DFT results

We ran GGA-PBEsol on KBaAgVSe4 (I-4) and found that its magnetization M is 0.12 μ_B/atom.
We ran r2SCAN meta-GGA on hexagonal Ga2S3 (P61) (+2% biaxial strain in the (11-20) plane) and found that its calculated direct band gap is 2.179 eV. In experiments on unstrained Ga2S3 (Cc), the band gap is 3.2 eV.
When TiV$_{2}$Ru (F$\bar{4}$3m, no. 216) is calculated with GGA-PBEsol, the ΔE$_{f}$ is -0.29 eV per atom.
When CuBS$_{2}$ (I$\bar{4}$2d, no. 122) is calculated with r2SCAN meta-GGA, the C$_{44}$ is 87.50 GPa, the ν$_{VRH}$ is 0.262, the longitudinal sound speed in the polycrystalline material is 7.245 km/s, the isotropic aggregate V$_{S}$ is 4.112 km/s and the θ$_{D}$ from elastic constants is 564.1 K.